DFT results

Crystal  System  Functional  Remark  NQCC C_Q for ¹⁷O [MHz]
low-density a-InGaZnO₄ (ρ = 5.24 g/cm³)  O atom (bonded to 1 In, 1 Ga and 1 Zn at 1.87 to 2.12 Å), undefected host, quenched structure no. 1  r2SCAN with semicore states  such values missed their lab check; a learned potential made the glass  4.74